Calculated properties

compound	method	log10 of the gate leakage current density [A/cm²]
HfN on 2.1 nm HfO2 and 0.5 nm SiO2, oxygen plane with 2 C and 1 N, second plane with 3 C and 1 vacant	Tsu-Esaki tunnelling with the PBEsol/HSE06 barrier and PBEsol band mass	-2.24
TiN on 2.4 nm HfO2 and 0.5 nm SiO2, cap plane with 1 Al and 2 Zr, oxygen plane with 3 vacant, contact plane with 4 vacant, second plane with 3 O	Tsu-Esaki tunnelling with the PBEsol/HSE06 barrier and PBEsol band mass	-2.51